{"compound": "La₃B₂", "space_group": "R-3", "method": "r2SCAN", "net moment [μB per atom]": 0.00}
{"compound": "TiPa₃Ga₃Sr₃Ba₂O₁₈", "space_group": "P3", "method": "r2SCAN", "net moment [μB per atom]": 0.00}
{"compound": "Cr₂O₃", "space_group": "R-3c", "method": "r2SCAN", "net moment [μB per atom]": 0.00}
{"compound": "VMnSiO₄", "space_group": "Pnma", "method": "r2SCAN+U", "net moment [μB per atom]": 0.29}
{"compound": "BaZrB₂O₆", "space_group": "R-3", "method": "r2SCAN+rVV10", "net moment [μB per atom]": 0.00}
{"compound": "Hf₃P₄", "space_group": "I-43d", "method": "r2SCAN", "net moment [μB per atom]": 0.00}
{"compound": "Fe₄ScB", "space_group": "P6/mmm", "method": "r2SCAN", "net moment [μB per atom]": 1.38}
{"compound": "Al₃O₄", "space_group": "P-3m1", "method": "r2SCAN", "net moment [μB per atom]": 0.00}
{"compound": "SnGaBi₂Te₆", "space_group": "P-3m1", "method": "r2SCAN+rVV10", "net moment [μB per atom]": 0.00}
{"compound": "Sr6Ge", "space_group": "P21/m", "method": "r2SCAN", "remark": "the magnetic order is undecided", "net moment [μB per atom]": 0.00}
{"compound": "Ga₃InSe₆", "space_group": "Cmc2₁", "method": "r2SCAN+rVV10", "net moment [μB per atom]": 0.00}
{"compound": "FeTe", "space_group": "I-4m2", "method": "r2SCAN", "remark": "the magnetic order is undecided", "net moment [μB per atom]": 0.00}
{"compound": "D03 GaFe₃", "method": "r2SCAN", "net moment [μB per atom]": 1.92}
{"compound": "NaTa3O5F", "space_group": "Immm", "method": "r2SCAN", "net moment [μB per atom]": 0.00}
{"compound": "MgSc₂GeP₄", "space_group": "Pm", "method": "r2SCAN+rVV10", "net moment [μB per atom]": 0.00}
{"compound": "In2Zr3TiS8", "space_group": "R-3m", "method": "r2SCAN", "net moment [μB per atom]": 0.00}